Calculated properties

HISS + one-dimensional multiphonon theory with HSE06 coupling run on α-quartz SiO2, hafnium at the silicon position complexed with the sodium interstitial, total spin moment of 1 μB in the 0 charge state and 0 μB in the -1 charge state (remark: one charge is never the lowest (negative U); a lower electronic state was found; one vibration describes it poorly; such values missed their lab check badly, and real capture can be far faster) finished: electron trapping cross-section at 300 K, direct multiphonon mechanism, trap charge 0 before capture = 2.9e-22 cm²
HSE06 + one-dimensional multiphonon theory run on GaN, arsenic at the gallium position, total spin moment of 0 μB in the +2 charge state and 1 μB in the +1 charge state (remark: one charge is never the lowest (negative U); from an extrapolated curve; such values missed their lab check badly, and real capture can be far faster) finished: electron trapping cross-section at 300 K, direct multiphonon mechanism, trap charge +2 before capture = 4.9e-14 cm², electron trapping cross-section at 150 K, direct multiphonon mechanism, trap charge +2 before capture = 1.8e-14 cm², electron capture coefficient C_n at 300 K by direct multiphonon capture, initial charge state +2 = 1.3e-06 cm³/s, thermal activation energy of σ_n near 300 K, electron capture at q = +2 = 0.05 eV
DD-r2SCAN + one-dimensional multiphonon theory with HSE06 coupling run on bixbyite In2O3 (Ia-3, No. 206), fluorine interstitial complexed with the hydrogen interstitial, total spin moment of 1 μB in the +1 charge state and 0 μB in the 0 charge state (remark: the host also self-traps holes; from an extrapolated curve; such values missed their lab check badly, and real capture can be far faster) finished: hole capture cross-section σ_p at 300 K via direct multiphonon emission, defect charge q = 0 before capture = 8.4e-15 cm²
r2SCAN + one-dimensional multiphonon theory with HSE06 coupling run on alpha-Al2O3 (R-3c, No. 167), technetium at the aluminum position, total spin moment of 2 μB in the +2 charge state and 3 μB in the +1 charge state (remark: such values missed their lab check badly, and real capture can be far faster) finished: hole capture cross-section σ_p at 300 K via direct multiphonon emission, defect charge q = +1 before capture = 5.3e-19 cm²
DD-r2SCAN + one-dimensional multiphonon theory with HSE06 coupling run on GaAs, sulfur at the arsenic position complexed with the hydrogen interstitial, μ_tot(q = +2) = 0 μB, μ_tot(q = +1) = 1 μB, q = +2 in a metastable atomic configuration (remark: one charge is never the lowest (negative U); the pair isn't bound at some charges; the carrier changes its orbital on the way; depends on where the coupling is taken; such values missed their lab check badly, and real capture can be far faster) finished: hole capture cross-section σ_p at 300 K via direct multiphonon emission, defect charge q = +1 before capture = 4.7e-17 cm²
r2SCAN + one-dimensional multiphonon theory with HSE06 coupling run on monoclinic ZrO2, gallium at the zirconium position, total spin moment of 3 μB in the +2 charge state and 2 μB in the +1 charge state (remark: the same atoms are lower as another defect; one charge would lose its carrier to a band; the host also self-traps holes; from an extrapolated curve; such values missed their lab check badly, and real capture can be far faster) finished: hole capture cross-section σ_p at 300 K via direct multiphonon emission, defect charge q = +1 before capture = 2.3e-23 cm²
r2SCAN + one-dimensional multiphonon theory with HSE06 coupling run on ZrHfO4 (Pc, No. 7), fluorine at the oxygen position complexed with the hydrogen interstitial, 1Hf+2Zr-coordinated O site (mean 2.11 Å), net spin polarization 1 μB in the +1 charge state and 0 μB in the 0 charge state, +1 state taken in its metastable configuration (remark: one charge is never the lowest (negative U); the host also self-traps holes; from an extrapolated curve; depends on where the coupling is taken; such values missed their lab check badly, and real capture can be far faster) finished: hole capture cross-section σ_p at 300 K via direct multiphonon emission, defect charge q = 0 before capture = 9.5e-15 cm²
HISS + one-dimensional multiphonon theory with HSE06 coupling run on diamond-cubic Ge (Fd-3m), vacancy of Ge next to interstitial Li, net spin 1 μB at charge -2 and 0 μB at charge -3 (remark: from an extrapolated curve; other routes probably dominate; such values missed their lab check badly, and real capture can be far faster) finished: hole capture cross-section σ_p at 300 K via direct multiphonon emission, defect charge q = -3 before capture = 2.9e-17 cm²
DD-r2SCAN + one-dimensional multiphonon theory with HSE06 coupling run on diamond cubic Si (Fd-3m), N on Si's site next to interstitial C, net spin 0 μB at charge +1 and 1 μB at charge 0 (remark: the carrier changes its orbital on the way; such values missed their lab check badly, and real capture can be far faster) finished: hole capture cross-section σ_p at 300 K via direct multiphonon emission, defect charge q = 0 before capture = 2.7e-15 cm²
DD-r2SCAN + one-dimensional multiphonon theory with HSE06 coupling run on β-Ga2O3, gold at the gallium position, gallium site having 6 oxygen neighbours, mean distance 2.00 Å, excess of spin-up over spin-down worth 1 μB at charge -1 and 0 μB at charge -2 (remark: it has rearranged away from the named sites; one vibration describes it poorly; such values missed their lab check badly, and real capture can be far faster) finished: electron trapping cross-section at 300 K, direct multiphonon mechanism, trap charge -1 before capture = 3.3e-20 cm²
r2SCAN + one-dimensional multiphonon theory with HSE06 coupling run on beta-Si3N4, carbon at the silicon position complexed with titanium at the silicon position, μ_tot(q = 0) = 0 μB, μ_tot(q = -1) = 1 μB, q = 0 in a metastable atomic configuration (remark: from an extrapolated curve; other routes probably dominate; depends on where the coupling is taken; such values missed their lab check badly, and real capture can be far faster) finished: electron trapping cross-section at 300 K, direct multiphonon mechanism, trap charge 0 before capture = 3.3e-22 cm²
DD-r2SCAN + one-dimensional multiphonon theory with HSE06 coupling run on zinc-blende ZnS, germanium at the zinc position, total spin moment of 0 μB in the +2 charge state and 1 μB in the +1 charge state (remark: from an extrapolated curve; other routes probably dominate; such values missed their lab check badly, and real capture can be far faster) finished: electron trapping cross-section at 300 K, direct multiphonon mechanism, trap charge +2 before capture = 2e-18 cm²
r2SCAN + one-dimensional multiphonon theory with HSE06 coupling run on rhombohedral LaAlO3 (R-3c), Mn on Al's site, net spin 4 μB at charge 0 and 5 μB at charge -1 (remark: from an extrapolated curve; other routes probably dominate; such values missed their lab check badly, and real capture can be far faster) finished: hole capture cross-section σ_p at 300 K via direct multiphonon emission, defect charge q = -1 before capture = 2.6e-23 cm²
HSE06 + one-dimensional multiphonon theory run on rutile TiO2 (P4_2/mnm, No. 136), vanadium at the titanium position, total spin moment of 1 μB in the 0 charge state and 2 μB in the -1 charge state (remark: depends on the cell's size; such values missed their lab check badly, and real capture can be far faster) finished: electron trapping cross-section at 300 K, direct multiphonon mechanism, trap charge 0 before capture = 1.2e-15 cm², electron trapping cross-section at 150 K, direct multiphonon mechanism, trap charge 0 before capture = 1.9e-15 cm², electron trapping cross-section at 450 K, direct multiphonon mechanism, trap charge 0 before capture = 8.4e-16 cm², electron capture coefficient C_n at 300 K by direct multiphonon capture, initial charge state 0 = 1.4e-08 cm³/s, thermal activation energy of σ_n near 300 K, electron capture at q = 0 = -0.02 eV
HSE06 + one-dimensional multiphonon theory run on ZnGaInO4 (P2/m, No. 10), aluminum at the gallium position complexed with lithium at the zinc position, ordered-cation model, N↑ − N↓ equivalent to 1 μB at q = 0 and 0 μB at q = -1 (remark: the pair isn't bound at some charges; the carrier changes its orbital on the way; such values missed their lab check badly, and real capture can be far faster) finished: electron trapping cross-section at 300 K, direct multiphonon mechanism, trap charge 0 before capture = 2.1e-20 cm², electron trapping cross-section at 150 K, direct multiphonon mechanism, trap charge 0 before capture = 2.3e-21 cm², electron trapping cross-section at 450 K, direct multiphonon mechanism, trap charge 0 before capture = 1.2e-19 cm², electron capture coefficient C_n at 300 K by direct multiphonon capture, initial charge state 0 = 5e-13 cm³/s, thermal activation energy of σ_n near 300 K, electron capture at q = 0 = 0.11 eV
HSE06 + one-dimensional multiphonon theory run on diamond (C), palladium on a lattice site, total spin moment of 0 μB in the +2 charge state and 1 μB in the +1 charge state (remark: other routes probably dominate; such values missed their lab check badly, and real capture can be far faster) finished: hole capture cross-section σ_p at 300 K via direct multiphonon emission, defect charge q = +1 before capture = 9.9e-24 cm², hole capture cross-section σ_p at 450 K via direct multiphonon emission, defect charge q = +1 before capture = 2.4e-22 cm², nonradiative hole capture coefficient at 300 K, direct multiphonon emission, for a centre initially in charge state +1 = 1.5e-16 cm³/s, apparent activation energy E_σ for hole capture at charge +1, from the cross-section near 300 K = 0.20 eV
r2SCAN + one-dimensional multiphonon theory with HSE06 coupling run on GaP, copper at the gallium position, total spin moment of 1 μB in the -1 charge state and 0 μB in the -2 charge state (remark: from an extrapolated curve; other routes probably dominate; such values missed their lab check badly, and real capture can be far faster) finished: hole capture cross-section σ_p at 300 K via direct multiphonon emission, defect charge q = -2 before capture = 1.3e-20 cm²
DD-r2SCAN + one-dimensional multiphonon theory with HSE06 coupling run on 4H-SiC (P63mc), Cl on C's site next to a vacancy of Si, on the hexagonal site of C and the quasi-cubic site of Si, net spin 2 μB at charge +1 and 1 μB at charge 0 (remark: the spin is unsure; from an extrapolated curve; other routes probably dominate; such values missed their lab check badly, and real capture can be far faster) finished: electron trapping cross-section at 300 K, direct multiphonon mechanism, trap charge +1 before capture = 3.2e-24 cm², hole capture cross-section σ_p at 300 K via direct multiphonon emission, defect charge q = 0 before capture = 3.1e-23 cm²
DD-r2SCAN + one-dimensional multiphonon theory with HSE06 coupling run on monoclinic HfO2 (P2_1/c, No. 14), sulfur at the oxygen position complexed with the hydrogen interstitial, oxygen site having 3 hafnium neighbours, mean distance 2.08 Å, excess of spin-up over spin-down worth 1 μB at charge +2 and 0 μB at charge +1 (remark: it has rearranged away from the named sites; one charge is never the lowest (negative U); the host also self-traps holes; such values missed their lab check badly, and real capture can be far faster) finished: hole capture cross-section σ_p at 300 K via direct multiphonon emission, defect charge q = +1 before capture = 4.9e-19 cm²
DD-r2SCAN + one-dimensional multiphonon theory with HSE06 coupling run on AlN, manganese at the aluminum position, total spin moment of 3 μB in the +1 charge state and 4 μB in the 0 charge state (remark: from an extrapolated curve; other routes probably dominate; such values missed their lab check badly, and real capture can be far faster) finished: hole capture cross-section σ_p at 300 K via direct multiphonon emission, defect charge q = 0 before capture = 4.9e-20 cm²
DD-r2SCAN + one-dimensional multiphonon theory with HSE06 coupling run on InP, sodium at the indium position, total spin moment of 1 μB in the -1 charge state and 0 μB in the -2 charge state (remark: from an extrapolated curve; near or past the s-wave limit, so it only shows fast capture; such values missed their lab check badly, and real capture can be far faster) finished: hole capture cross-section σ_p at 300 K via direct multiphonon emission, defect charge q = -2 before capture = 2.6e-14 cm²
HISS + one-dimensional multiphonon theory with HSE06 coupling run on cubic Y2O3 (Ia-3), Bi on Y's site, on the Y site with 6 O neighbours at a mean 2.28 Å, net spin 0 μB at charge +2 and 1 μB at charge +1 (remark: one charge is never the lowest (negative U); the host also self-traps holes; such values missed their lab check badly, and real capture can be far faster) finished: hole capture cross-section σ_p at 300 K via direct multiphonon emission, defect charge q = +1 before capture = 2e-22 cm²
DD-r2SCAN + one-dimensional multiphonon theory with HSE06 coupling run on rutile SnO2 (P42/mnm), Zn on Sn's site, net spin 2 μB at charge 0 and 1 μB at charge -1 (remark: the same atoms are lower as another defect; the carrier changes its orbital on the way; from an extrapolated curve; near or past the s-wave limit, so it only shows fast capture; such values missed their lab check badly, and real capture can be far faster) finished: hole capture cross-section σ_p at 300 K via direct multiphonon emission, defect charge q = -1 before capture = 1.4e-13 cm²
r2SCAN + one-dimensional multiphonon theory with HSE06 coupling run on zircon-type HfSiO4, copper at the hafnium position, total spin moment of 4 μB in the +1 charge state and 3 μB in the 0 charge state (remark: the same atoms are lower as another defect; the spin is unsure; one charge would lose its carrier to a band; such values missed their lab check badly, and real capture can be far faster) finished: hole capture cross-section σ_p at 300 K via direct multiphonon emission, defect charge q = 0 before capture = 4e-18 cm²
r2SCAN + one-dimensional multiphonon theory with HSE06 coupling run on wurtzite BeO (P63mc), Li on Be's site, net spin 1 μB at charge 0 and 0 μB at charge -1 (remark: from an extrapolated curve; near or past the s-wave limit, so it only shows fast capture; such values missed their lab check badly, and real capture can be far faster) finished: hole capture cross-section σ_p at 300 K via direct multiphonon emission, defect charge q = -1 before capture = 9.4e-13 cm²
HSE06 + one-dimensional multiphonon theory run on zinc-blende ZnSe (F-43m), P on Se's site, net spin 1 μB at charge 0 and 0 μB at charge -1 (remark: from an extrapolated curve; near or past the s-wave limit, so it only shows fast capture; such values missed their lab check badly, and real capture can be far faster) finished: hole capture cross-section σ_p at 300 K via direct multiphonon emission, defect charge q = -1 before capture = 8.9e-13 cm², hole capture cross-section σ_p at 150 K via direct multiphonon emission, defect charge q = -1 before capture = 1.6e-12 cm², hole capture cross-section σ_p at 450 K via direct multiphonon emission, defect charge q = -1 before capture = 5.8e-13 cm², nonradiative hole capture coefficient at 300 K, direct multiphonon emission, for a centre initially in charge state -1 = 1.1e-05 cm³/s, apparent activation energy E_σ for hole capture at charge -1, from the cross-section near 300 K = -0.03 eV